Within r2SCAN, FeRu₂Ir₈ (Cm, No. 8) (remark: not the ground state; doubtful: it includes the strain energy of another functional's geometry) is found to have an energy of mixing ΔE_mix (reference states: Fe₃Ir₈ and Ru₃Ir₈, both in space group C2/m) of 8.933 meV atom⁻¹.
The neutral point defect V_P (next to 7 Co and 2 Nb) in Nb₂Co₁₂P₇ (P6̄, No. 174) (periodic cell with 42 atoms) was studied in PBEsol, where its mean outward displacement of first-shell atoms from the defect site equals -0.058 Å and its largest host-atom relaxation distance equals 0.118 Å.
A sheet of ZrSn3S7Se (Pm) (1 layer) was studied in r2SCAN+D3(BJ), where its CBM effective mass equals 0.36 m0.
The neutral point defect Vac_S (site 3 of 4) in Hf₃VS₈ (P2/m, No. 10) (periodic cell with 24 atoms) was studied in HSE06+D3(BJ), where its electronic DOS in a window of about ±0.4 eV centered on the Fermi energy equals 0.198 states/eV per atom, its spin polarization near E_F equals 48.06 %, its total magnetic moment per cell equals 3.969 Bohr magnetons and its maximum local spin moment equals 1.531 Bohr magnetons.
Within PET-OMAD-S (machine-learned potential), the neutral point defect Ca_Mg in CaMgSn₆ (P4/mmm, No. 123) (vs. pure elements, 32 atoms/cell) is found to have a formation energy of -1.55 eV.
Within GAM, the neutral point defect V_Zr (site 3 of 3) in HfZr₃O₈ (Cm, No. 8) (periodic cell with 36 atoms) is found to have a total magnetic moment per cell of 1.992 Bohr magnetons and a maximum local spin moment of 0.624 Bohr magnetons.
A neutral Y vacancy in YZrSe3 (P-1) (30-atom cell, from the pure elements) was studied in vdW-DF-C09 (remark: doubtful: it includes the strain energy of another functional's geometry), where its formation energy equals 3.57 eV.
Within TASK, BaScAuSe₃ (P2₁/m, No. 11) is found to have a calculated maximum gap around the Fermi energy of 0.815 eV and a calculated electronic gap between occupied and empty levels of 0.815 eV.